Computed values

According to DFT (PBEsol), a neutral Sn vacancy (next to 8 In and 4 Sn) in In4Sn5 (I4/mmm) (27-atom cell) has a near-Fermi-level density of states (DOS, window half-width ≈ 0.4 eV) of 0.483 states/eV per atom.